Computed values

Q: What does LAK on r2SCAN geometries give for an O atom (bonded to 1 Ga and 3 Zn; 2.78 Å from the defect) at an O vacancy (charge 0; the missing O was bonded to 2 In and 1 Ga; nearest metals In at 1.5 Å, Ga at 1.7 Å, In at 2.5 Å, Zn at 3.2 Å and In at 3.5 Å) in low-density a-InGaZnO4 model with ρ = 5.53 g·cm⁻³ (remark: such values missed their lab check; a learned potential made the glass)?
A: The NQCC C_Q for ¹⁷O is -2.15 MHz.